| Formula | System | Method | Remark | Result |
|---|---|---|---|---|
| α-quartz SiO$_{2}$(0001) with 9.7 geminal silanols per nm² and an OH-for-Cl exchange density of 9.7 nm⁻² | one impact of a neutral 50 eV Ar atom, incident along the normal, aimed at a point 0.1 Å from the highest Si atom, on a line that passes 1.31 Å from Cl 1.5 Å above the top and 0.10 Å from Si at the top, slab at 0 K | r2SCAN+rVV10 on r2SCAN geometries | not checked against measurements; one trajectory, not a mean | post-impact energy of the relaxed slab and all species leaving it, kinetic energy excluded, with respect to the original slab and the isolated projectile 9.55 eV |
| initially bare Si(100), with buckled dimers (p(2×2)), after adding 10.2 Cl per nm² | one impact of a neutral 15 eV Ar atom, incident along the normal, aimed at a point 0.1 Å from the middle of the widest gap between the top atoms, on a line that passes 0.29 Å from Cl 1.1 Å below the top and 0.60 Å from Si 3.0 Å below the top, slab at 0 K | r2SCAN+rVV10 on r2SCAN geometries | not checked against measurements; one trajectory, not a mean | post-impact energy of the relaxed slab and all species leaving it, kinetic energy excluded, with respect to the original slab and the isolated projectile 2.60 eV |
| AlN(0001) with a 75:25 NH$_{2}$/NH$_{3}$ termination of the top Al atoms | one impact of a neutral 50 eV Ar atom, incident along the normal, on a line that passes 0.88 Å from H 0.5 Å above the top and 0.77 Å from H 0.3 Å above the top, slab at 0 K | RPBE on r2SCAN geometries | not checked against measurements; a longer run might end differently; one trajectory, not a mean | post-impact energy of the relaxed slab and all species leaving it, kinetic energy excluded, with respect to the original slab and the isolated projectile 7.21 eV |
| clean W(100) surface | one impact of a neutral 25 eV He atom, incident along the normal, on a line that passes 1.86 Å from W at the top and 1.91 Å from W at the top, slab at 0 K | r2SCAN meta-GGA | not checked against measurements; one trajectory, not a mean | irreversible energy change: relaxed slab with the He and all ejecta at rest, over the untouched slab and the free projectile 6.21 eV |
| clean Cu(111) surface | one impact of a neutral 50 eV Ar atom, incident at 30° from the normal, on a line that passes 0.44 Å from Cu at the top and 1.77 Å from Cu at the top, slab at 0 K | r2SCAN meta-GGA | not checked against measurements; one trajectory, not a mean | post-impact energy of the relaxed slab and all species leaving it, kinetic energy excluded, with respect to the original slab and the isolated projectile 1.82 eV |
| bare monoclinic HfO2(-111) | one impact of a neutral 50 eV Ne atom, incident along the normal, on a line that passes 0.80 Å from O 1.2 Å below the top and 1.59 Å from Hf 1.2 Å below the top, slab at 0 K | r2SCAN+rVV10 on r2SCAN geometries | not checked against measurements; one trajectory, not a mean | irreversible energy change: relaxed slab with the Ne and all ejecta at rest, over the untouched slab and the free projectile 3.67 eV |
| Si0.5Ge0.5(100)-(2×1), with one Cl on each dimer atom | one impact of a neutral 35 eV Ar atom, incident along the normal, aimed at a point 0.1 Å from the highest atom, which is Cl, on a line that passes 0.10 Å from Cl 2.0 Å above the top and 0.75 Å from Ge at the top, slab at 0 K | PBEsol on r2SCAN geometries | not checked against measurements; a longer run might end differently; one trajectory, not a mean | post-impact energy of the relaxed slab and all species leaving it, kinetic energy excluded, with respect to the original slab and the isolated projectile 4.26 eV |
| NH$_{2}$/NH-terminated amorphous Si$_{3}$N$_{4}$ after structural rearrangement | one impact of a neutral 50 eV Ar atom, incident at 55° from the normal, on a line that passes 1.34 Å from H 2.4 Å below the top and 1.36 Å from N 3.0 Å below the top, slab at 0 K | RPBE on r2SCAN geometries | not checked against measurements; one trajectory, not a mean; a learned potential made the glass | post-impact energy of the relaxed slab and all species leaving it, kinetic energy excluded, with respect to the original slab and the isolated projectile 1.55 eV |